{"compound": "InTe", "system": "atomically thin sheet", "method": "PW91+SOC", "valence band maximum below the vacuum level [eV]": 4.90}
{"compound": "Sc2Ge2S5", "system": "sheet", "method": "HSEsol", "valence band maximum below the vacuum level [eV]": 6.40}
{"compound": "InScS₃", "system": "atomically thin sheet", "method": "DFT (LDA)", "remark": "doubtful", "valence band maximum below the vacuum level [eV]": 6.82}
{"compound": "Hf₂ZrS₂Se₄", "system": "atomically thin sheet, +1.5% in-plane uniaxial strain perpendicular to the shortest lattice vector", "method": "r2SCAN+rVV10", "remark": "doubtful", "valence band maximum below the vacuum level [eV]": 6.13}
{"compound": "Ga₂SeS", "system": "atomically thin sheet, +1% in-plane biaxial strain", "method": "vdW-DF-cx", "remark": "doubtful", "valence band maximum below the vacuum level [eV]": 5.96}
{"compound": "Sn₂PtS₂Se₄", "system": "atomically thin sheet, +3.2% in-plane biaxial strain", "method": "HSE06@PBE", "remark": "doubtful", "valence band maximum below the vacuum level [eV]": 6.46}
{"compound": "BiSb3Se4Te2", "system": "sheet", "method": "HSE06@PBE", "valence band maximum below the vacuum level [eV]": 5.86}
{"compound": "Hf₂ZrS₆", "system": "atomically thin sheet", "method": "DFT-PBEsol", "valence band maximum below the vacuum level [eV]": 6.33}
{"compound": "In₃GaTe₂Se₂", "system": "atomically thin sheet, +1% in-plane uniaxial strain perpendicular to the shortest lattice vector", "method": "DFT (LDA)", "remark": "doubtful", "valence band maximum below the vacuum level [eV]": 5.75}
{"compound": "WMoTe₄", "system": "atomically thin sheet, -1% in-plane biaxial strain", "method": "DFT-PBEsol", "valence band maximum below the vacuum level [eV]": 4.81}
{"compound": "In₄Te₂SeS", "system": "atomically thin sheet", "method": "DFT-PBE", "remark": "doubtful", "valence band maximum below the vacuum level [eV]": 5.35}
{"compound": "WMoS₂Te₂", "system": "atomically thin sheet", "method": "DFT-r2SCAN", "valence band maximum below the vacuum level [eV]": 5.24}
{"compound": "GeSb₂SeTe₃", "system": "atomically thin sheet", "method": "DFT-HSE06", "remark": "doubtful: the step to a band edge, which was taken from another method's bands, may not hold here", "valence band maximum below the vacuum level [eV]": 5.13}
{"compound": "SnSiCS", "system": "atomically thin sheet", "method": "WC", "remark": "doubtful", "valence band maximum below the vacuum level [eV]": 4.34}
{"compound": "RuNiCl₆", "system": "atomically thin sheet, -0.5% in-plane biaxial strain", "method": "RPBE", "valence band maximum below the vacuum level [eV]": 6.16}
{"compound": "In₄TeS₃", "system": "atomically thin sheet, +1% in-plane biaxial strain", "method": "PW91", "remark": "doubtful", "valence band maximum below the vacuum level [eV]": 5.67}
{"compound": "Zn₂ClBr₃", "system": "atomically thin sheet", "method": "DFT-PBE", "valence band maximum below the vacuum level [eV]": 7.07}
{"compound": "SnGeS₄", "system": "atomically thin sheet, +2% in-plane uniaxial strain perpendicular to the shortest lattice vector", "method": "DFT (LDA)", "valence band maximum below the vacuum level [eV]": 6.72}
{"compound": "WMo3SSe7", "system": "sheet", "method": "DFT-r2SCAN", "remark": "doubtful", "valence band maximum below the vacuum level [eV]": 5.64}
{"compound": "BaSiCS", "system": "atomically thin sheet", "method": "DFT-r2SCAN", "remark": "doubtful", "valence band maximum below the vacuum level [eV]": 5.20}
{"compound": "HfSn₃S₈", "system": "atomically thin sheet", "method": "WC", "valence band maximum below the vacuum level [eV]": 6.62}
{"compound": "PbI2", "system": "sheet", "method": "HSE06@PBE", "valence band maximum below the vacuum level [eV]": 6.73}
{"compound": "ZrSnS₄", "system": "atomically thin sheet", "method": "HSE06@PBE", "valence band maximum below the vacuum level [eV]": 7.20}
{"compound": "BiSb₃Se₆", "system": "atomically thin sheet, +1.5% in-plane biaxial strain", "method": "revPBE", "valence band maximum below the vacuum level [eV]": 5.44}